First-principles data

Li1 Rh1 S2 (P-3m1) by PBEsol => lowest ω_opt(Γ) (< 0 if imaginary) 186.5 cm⁻¹
Ag2 Cd1 S1 Se3 Si1 (Cm), +2% biaxial strain parallel to (001) by HSE06 => lowest ω_opt(Γ) (< 0 if imaginary) 36.48 cm⁻¹